gas-phase DEA channel V(NH₂) + e⁻ → V⁻ + NH₂ by B2GP-PLYP-D3(BJ)//ωB97X-D3(BJ) (remark: not checked against measurements) → thermodynamic energy threshold E_thr at 0 K 2.91 eV
a-In₂O₃, In atom (bonded to 6 O at 2.13 to 2.26 Å), pristine, quenched model 4 by DFT (r2SCAN) (remark: such values missed their lab check, which had only other elements; a learned potential made the glass) → ¹¹⁵In quadrupole coupling C_Q (eQV_zz/h) 118 MHz, ηQ 0.88
bare Ru(0001) surface, C atom (in C10H10ClHf; bonded to H, 2 C and Hf, and to Ru of the surface; one of 2 alike) of reacted HfCp2Cl2 (split into C10H10ClHf (on Ru) and Cl (on Ru)), areal coverage of 0.99 per square nanometer by r2SCAN ΔSCF on r2SCAN+rVV10 geometries (remark: not checked against measurements; other products may be lower) → core-level C 1s binding-energy shift (relative to C bonded to H, 2 C and Hf in gaseous HfCp2Cl2, after adding the adsorbate-free surface's work function) -0.88 eV, initial-state part of the C 1s shift (relative to C bonded to H, 2 C and Hf in gaseous HfCp2Cl2, after adding the adsorbate-free surface's work function) 1.54 eV, final-state (screening) part of the C 1s shift (relative to C bonded to H, 2 C and Hf in gaseous HfCp2Cl2, after adding the adsorbate-free surface's work function) -2.42 eV
a-InGaZnO₄, Zn atom (bonded to 4 O; 3.51 Å from the defect) at interstitial H (charge +1; as a hydroxyl; nearest metals Zn at 2.4 Å, In at 2.7 Å, In at 2.9 Å, Zn at 2.9 Å and In at 2.9 Å) by DFT (r2SCAN) (remark: not checked against measurements; a learned potential made the glass; includes a lasting rearrangement of the glass; without the cell's charged background, about 0.2 eV higher per unit of positive charge; with the core hole its sign may differ) → ΔEB(Zn 1s, initial state) with respect to the pristine-film Zn average 0.03 eV, ΔEB(Zn 1s, initial state) with respect to the same site in the defect-free cell 0.09 eV
BaCu₂P₄ (Fddd), crystal structure from r²SCAN, cell edges a, b, c in order of increasing length by LAK + Boltzmann transport with a constant mean free path (remark: the same calculation in r2SCAN missed its lab check) → low-field Hall coefficient R0 for H ∥ a at T = 295 K -22.7 ×10⁻¹⁰ m³/C, ordinary RH (B ∥ b, B → 0, 295 K) 24.6 ×10⁻¹⁰ m³/C, initial slope dρ_H/dB of the ordinary Hall resistivity at 295 K for B ∥ c (negative if electron-like) -4.84 ×10⁻¹⁰ m³/C, directionally averaged low-field Hall coefficient R0 at T = 295 K -0.985 ×10⁻¹⁰ m³/C
zinc-blende SiGe (F-43m), interstitial Si, an ordered alloy, net spin 0 μB at charge +2 and 1 μB at charge +1 by DD-r2SCAN (remark: it has rearranged away from the named sites; one charge is never the lowest (negative U)) → charge-state transition level (+/2+) referenced to the VBM 0.73 eV, charge-state transition level (+/2+) under the CBM 0.37 eV
the gas-phase dissociation RuClBr → RuCl + Br by PBE0-D3(BJ)//ωB97X-D3(BJ) (remark: not checked against measurements; includes a large, rough spin-orbit shift) → bond dissociation energy at 0 K 3.47 eV
P_Se defect in a free-standing 1T-ZrSe₂ monolayer by r2SCAN+rVV10 + SOC (remark: a shallow level, mostly set by the cell's size; depends on the cell's size; one charge is never the lowest in HSE06 (negative U); such values missed their lab check) → charge-state transition level (-/0) referenced to the VBM 0.16 eV, charge-state transition level (-/0) under the CBM 0.53 eV, Fermi-level position of the 0/-1 charge-state transition, with the vacuum level as zero -5.67 eV
P42/nmc tetragonal ZrO₂ containing 6.25% silicon and 6.25% titanium on the metal sites, no applied stress, one SQS realization with cell contents Zr₂₈Si₂Ti₂O₆₄ by hybrid DFT (HSE06) (remark: not checked against measurements; the tetragonal cell is distorted, and is tetragonal only on average) → calculated VBM–CBM gap (counting any defect levels) 4.79 eV
Si-terminated bare CoSi₂(111) surface (outermost trilayer Si-Co-Si), C atom (bonded to 3 H and N; one of 4 alike) of intact adsorbed SiMe2(NMe2)2, areal coverage of 0.91 per square nanometer by r2SCAN ΔSCF on r2SCAN+rVV10 geometries (remark: its lab check passed, but had no case like this; the hole is probably overscreened in this small cell) → binding energy Eb of the carbon 1s level with respect to the Fermi energy after calibration to one experimental line 285.89 eV
a-SiO₂ with 4.1 surface OH sites per nm², etch step (*O)2SiF2 + CH3F(g) → (*O)SiF3 + *OCH3 (CH3F breaking the Si-O back bond; once the site has reacted with 1 HF), Si site with initial bond lengths Si-F 1.57, 1.58 Å and Si-O 1.60, 1.61 Å, breaking the 1.61 Å bond, 1.45 nm² cell by r2SCAN+rVV10 (remark: one patch of a glass that a learned potential made; one site of one small amorphous model; the surface is metastable, as it has a lower form; charges from the smooth valence density) → summed Bader partial charge of the atoms supplied by the gas (transition state) -0.10 e, total Bader charge of the gas-derived atoms in the adsorbed product state -0.24 e
one Re atom on suspended single-layer 1H-MoS₂ with two vertically aligned S vacancies, one per face by r2SCAN+rVV10 (remark: this method missed its lab check; a second code binds it more weakly) → Eb at the lowest-energy site, relative to the free atom (positive = bound) 4.48 eV, energy at the penetration transition state, referenced to the free atom -2.18 eV
gas-phase reaction Cd(NMe2)2 → Cd(NMe2) + NMe2 by a collision-limit estimate on ωB97M(2)//PBE0-D3(BJ) (remark: not checked against measurements) → log₁₀ of the upper-bound high-pressure-limit rate coefficient in s⁻¹ at 200 °C -4.8, log₁₀ of the upper-bound high-pressure-limit rate coefficient in s⁻¹ at 300 °C -0.5, log₁₀ of the upper-bound high-pressure-limit rate coefficient in s⁻¹ at 400 °C 2.5
gaseous Mo(NtBu)(OH)2, name: (tert-butylimido)dihydroxomolybdenum by binary-encounter-Bethe (BEB) theory on Hartree-Fock orbitals with an ωB97M-V threshold (remark: not checked against measurements; Hartree-Fock's electronic state may differ from DFT's; a ground state's spin is unsure) → total cross section for ionization by electron impact at 50 eV 19.2 Å², total cross section for ionization by electron impact at 70 eV 20.7 Å², total cross section for ionization by electron impact at 100 eV 20.5 Å², total cross section for ionization by electron impact at 200 eV 16.7 Å², total cross section for ionization by electron impact at 500 eV 10.0 Å², total cross section for ionization by electron impact at 1000 eV 6.13 Å²
amorphous In-Ga-Zn-O (In:Ga:Zn = 5:1:3), In atom (neighbours O at 2.04, 2.20, 2.21, 2.35 and 2.43 Å; H at 1.89 Å; nearest metal Zn at 3.18 Å; 1.89 Å from the defect) at an O vacancy holding one H (charge +1; as H on metal; the missing O was bonded to 3 In and 1 Zn; nearest metals Zn at 1.6 Å, In at 2.1 Å, In at 2.6 Å, Zn at 3.0 Å and In at 3.0 Å) by DFT (r2SCAN) (remark: such values missed their lab check, which had only other elements; a learned potential made the glass) → ¹¹⁵In quadrupole coupling C_Q (eQV_zz/h) -282 MHz, ηQ 0.68
HfSi₂ (hafnium disilicide) (Cmcm), V_Si by DFT (r2SCAN) (remark: this method missed its lab check on diffusion in compounds) → effective energy of formation of the defect at 300 °C, stoichiometric crystal 0.63 eV
rock-salt zirconium nitride (Fm-3m), C_N by DFT (PBEsol) (remark: not checked against measurements) → formation energy change ΔE_form for a -1.5% hydrostatic change in cell volume 50 meV, formation energy change ΔE_form for a +1.5% hydrostatic change in cell volume -48 meV, strain-induced change in formation energy, (001) biaxial strain of -2% 112 meV, strain-induced change in formation energy, (001) biaxial strain of +2% -102 meV, ΔEf at -1% strain under uniaxial stress along [100] 22 meV, ΔEf at +1% strain under uniaxial stress along [100] -22 meV
cubic tantalum nitride, geometry optimized at the r²SCAN level by PBEsol + Boltzmann transport with a constant mean free path (remark: the same calculation in r2SCAN missed its lab check; the lattice has imaginary phonons at 295 K in one or more functionals) → nH(295 K) from the magnitude of the mean Hall coefficient 13.6 ×10²² cm⁻³, ratio of Hall mobility to mean free path (in nm) at 295 K 0.994 cm2/V·s
monoclinic zirconia (P2₁/c), C_O–V_O, charge -2, on the O site with 4 Zr at 2.15 to 2.27 Å, atom: C with 4 Zr at 2.11 to 2.18 Å and 2 O at 2.64 to 2.73 Å, part of the defect by r2SCAN ΔSCF (remark: such values missed their lab check) → C 1s initial-state CLS vs. C_i (q = +4) -10.24 eV
indium gallium oxide (amorphous, 1 In per 2 Ga), Ga atom (bonded to 5 O; 3.54 Å from the defect) at an O vacancy (charge +2; the missing O was bonded to 1 In and 2 Ga; nearest metals In at 1.9 Å, Ga at 2.0 Å, Ga at 2.1 Å, In at 3.3 Å and In at 3.4 Å) by DFT (r2SCAN) (remark: not checked against measurements; a learned potential made the glass; includes a lasting rearrangement of the glass; without the cell's charged background, about 0.2 eV higher per unit of positive charge; with the core hole its sign may differ) → ΔEB(Ga 1s, initial state) with respect to the pristine-film Ga average -0.29 eV, ΔEB(Ga 1s, initial state) with respect to the same site in the defect-free cell 0.02 eV
amorphous In-Ga-Zn-O (In:Ga:Zn = 2:1:1), O atom (bonded to 2 In and 1 Ga; 3.87 Å from the defect) at interstitial H (charge +1; as a hydroxyl; nearest metals Zn at 2.3 Å, Ga at 2.4 Å, Zn at 2.9 Å, Zn at 3.0 Å and In at 3.0 Å) by DFT (r2SCAN) (remark: not checked against measurements; a learned potential made the glass; the structure isn't a minimum in HSE06; without the cell's charged background, about 0.2 eV higher per unit of positive charge; with the core hole its sign may differ) → ΔEB(O 1s, initial state) with respect to the pristine-film O average 0.07 eV, ΔEB(O 1s, initial state) with respect to the same site in the defect-free cell 0.01 eV
HfCl₄ adsorption on TiN(111) carrying a complete O overlayer in the positions of the next N plane, associative (non-dissociative) adsorption at 1.08 nm⁻² by r2SCAN+rVV10 (remark: not checked against measurements; an idealized termination; at best metastable, as a reacted form is lower in r2SCAN+rVV10) → electronic adsorption energy ΔE_ads, exothermic negative -0.49 eV
W(CO)₆/a-HfO₂ with 6.7 surface OH groups per nm², associative (non-dissociative) adsorption at 0.84 nm⁻² by r2SCAN+rVV10 (remark: one small patch, and a learned potential made the glass) → E_def,surf 0.02 eV, adsorbate contribution to the deformation energy 0.02 eV, interaction energy of the deformed adsorbate and surface -0.79 eV, nonlocal dispersion contribution to the adsorption energy -0.52 eV
pristine Cu(111), reaction [C4H9S]* + TaCl5 → Cl* + [C4H9S]TaCl4 at a full inhibitor layer of butanethiol (bound by BuSH → C4H9S* + ½ H2; 6.1 per nm²), surface cell area 1.48 nm², p = 10 Pa by transition-state theory on optB88-vdW//r2SCAN+rVV10 (remark: not checked against measurements; from a constrained structure, not a true saddle; the top may be a constrained point on the way into the layer; with estimated vibrations) → Arrhenius activation energy of the reaction from the adsorbed state at 400 °C 4.67 eV, log10 of the forward rate constant from the adsorbed state (s⁻¹) at 400 °C -22.2, log10 of the reaction probability per surface collision at 400 °C -35.0